First-principles data

dissociation of adsorbed HCOOH to adsorbed HCO and OH on the Mo(321) surface with (CH$_{3}$)$_{3}$CN preadsorbed at a coverage of 3.0 nm⁻², surface cell area 1.67 nm² by harmonic transition-state theory on optB88-vdW//rev-vdW-DF2 (remark: the same calculation in rev-vdW-DF2 missed its lab check on clean surfaces' barriers; the layer has a lower arrangement that the search missed; counts from the reactant's rearranged layer; the top may be too high, as its layer is in a higher form than the reactant's; the search may have missed a lower arrangement of the layer; any barrier to entering the layer is left out) => log10 of the reaction probability per collision from the gas (300 °C, if the layer doesn't block it) 0.0